formula; space group; theory; remark; ΔE_mix vs. R3̄ Ba₂ScBiO₆ and R3̄ Sr₂ScBiO₆ [meV atom⁻¹]
BaBiO₆ScSr; R3, #146; MACE-MPA-0 (machine-learned potential); doubtful: the cell and its end members may not have kept one structure; 9.146